Sc5Ir6In (Immm)
functional: r²SCAN
absorption of a small sphere in water (400 to 700 nm): 20 μm²/μm³
absorption of a small sphere in water (700 to 1350 nm): 4.3 μm²/μm³

half-Heusler MnAuSb
functional: r²SCAN
absorption of a small sphere in water (400 to 700 nm): 11 μm²/μm³
absorption of a small sphere in water (700 to 1350 nm): 3.9 μm²/μm³